Fe2Pt2Ni5 (C2/m)
functional: r²SCAN
formation energy per atom: -0.09 eV per atom

zeta-Fe2N-type W<sub>2</sub>C, Mo on the W site (Mo<sub>W</sub>), site fraction 1/16
functional: DFT-LDA
remark: doubtful: it includes the strain energy of another functional's geometry
substitutional energy: -0.20 eV

HfMg<sub>2</sub>O<sub>4</sub> (100) surface (C2/m, No. 12), 21.1-Å-thick slab
functional: HSE
VBM depth below vacuum: 7.34 eV

InAgTi (11-20) surface (P6<sub>3</sub>/mmc, No. 194), 7.0-Å-thick slab
functional: r2SCAN+D3(BJ)
density of states within about 0.2 eV of the Fermi energy: 0.946 states/eV per atom

A15 Mo<sub>3</sub>Ge (Pm-3n, No. 223)
functional: PBEsol+DMFT
largest local d moment surviving at long times in the paramagnet: 0.070 Bohr magnetons
largest instantaneous d-shell moment m<sub>inst</sub>: 1.747 Bohr magnetons

YAu3 (Pmmn), (001) surface, 10.2 Å film
functional: HSE
vacuum work function: 3.83 eV

CaMgF4 (C2/c), (001) surface, 7.8 Å film
functional: MACE-MPA-0 (machine-learned potential)
surface formation energy: 0.63 J/m2

Mg3Hf2 (R-3m), (11-20) surface, 11.1 Å film
functional: r²SCAN
surface formation energy: 1.35 J/m2

PdIr<sub>4</sub>Nb<sub>5</sub> (110) surface (P4/mmm, No. 123), 4.0-Å-thick slab
functional: GGA-PBEsol
vacuum work function: 4.27 eV

UNCl (P4/nmm, No. 129)
functional: HSE
net spin moment: 0.67 μB per atom

Rh<sub>8</sub>La<sub>3</sub>Sr (R3m, No. 160), neutral vacancy on the Rh sublattice (V<sub>Rh</sub>) (site 4 of 4), 36-atom host supercell
functional: r2SCAN+SOC
density of states within about 0.4 eV of the Fermi energy: 0.714 states/eV per atom

Pb<sub>3</sub>Ca<sub>5</sub> (10-11) surface (P6<sub>3</sub>/mcm, No. 193), 7.8-Å-thick slab
functional: r²SCAN
vacuum work function: 3.13 eV

AlNbZrC (P-3m1, No. 164)
functional: TM
density of states within about 0.4 eV of the Fermi energy: 0.385 states/eV per atom

GaW<sub>2</sub>Si<sub>3</sub> (P4mm, No. 99), neutral vacancy on the Ga sublattice (V<sub>Ga</sub>), 24-atom host supercell
functional: GGA-PBEsol
density of states within about 0.4 eV of the Fermi energy: 0.481 states/eV per atom

CdBa (110) surface (Pm-3m, No. 221), 8.8-Å-thick slab
functional: r²SCAN
surface formation energy: 0.48 J/m2

Pd<sub>3</sub>NaGe<sub>2</sub> (Imma, No. 74)
functional: GGA-PBEsol
density of states within about 0.4 eV of the Fermi energy: 0.265 states/eV per atom

In2MnZr2S6 (C2/m), neutral Cu interstitial, 33-atom cell
functional: DFT-LDA
remark: not the ground state
cell spin magnetic moment: 14 Bohr magnetons
max. atomic spin moment m<sub>s</sub>: 4.148 Bohr magnetons

Ga<sub>3</sub>InV (R-3m, No. 166)
functional: MACE-MPA-0 (machine-learned potential)
bulk modulus B: 65 GPa

AuNiBi2 (P-3m1), (10-10) surface, 11.3 Å film
functional: HSEsol+SOC
density of states within about 0.2 eV of the Fermi energy: 0.327 states/eV per atom

Cs2Y2S3Te (P3m1), (11-20) surface, 6.2 Å film
functional: HSE
mean NN distance: 2.862 Å
separation of the film's two opposite outermost atomic planes: 5.726 Å
minimum distance between any two atoms: 2.568 Å

double perovskite MoMgBa<sub>2</sub>O<sub>6</sub>, Zn on the Mg site (Zn<sub>Mg</sub>), site fraction 1/4
functional: GGA-PBEsol
substitutional energy: 3.02 eV

MnCaAsH (100) surface (P4/nmm, No. 129), 5.7-Å-thick slab
functional: r²SCAN
remark: doubtful
surface formation energy: 1.00 J/m2

Fe<sub>2</sub>MoV (110) surface (P4/mmm, No. 123), 5.8-Å-thick slab
functional: GGA-PBEsol
remark: doubtful
net spin moment: 0.28 μB per atom

TaTi (100) surface (P4/nmm, No. 129), 11.4-Å-thick slab
functional: HSE
vacuum work function: 3.51 eV